DFT results

[DFT (r2SCAN)] Li3Ag2F4 (space group R-3m): net moment = 0.00 μB per atom
[r2SCAN+U] Lu2CuO4 (space group I4/mmm): net moment = 0.00 μB per atom
[r2SCAN+rVV10] Li2Pb2Te3 (space group R-3m): net moment = 0.00 μB per atom
[r2SCANh] LaYW2N6 (space group Pc): net moment = 0.00 μB per atom
[DFT (r2SCAN)] Hg3V2O6 (space group P21/c): net moment = 0.00 μB per atom
[DFT (r2SCAN)] BaCdOS (space group Cmcm): net moment = 0.00 μB per atom
[DFT (r2SCAN)] Ca3YB8O15N (space group P63): net moment = 0.00 μB per atom
[DFT (r2SCAN)] PtSi2 (space group Pnnm): net moment = 0.00 μB per atom
[DFT (r2SCAN)] La2NbCo3Be12 (space group P6/mmm): net moment = 0.00 μB per atom
[DFT (r2SCAN)] BeWO4 (space group I41/amd): net moment = 0.00 μB per atom
[DFT (PBEsol)] LiRh2Ga3 (space group P-3m1): net moment = 0.00 μB per atom
[DFT (r2SCAN)] Y3InBi4 (space group Pm-3m): net moment = 0.00 μB per atom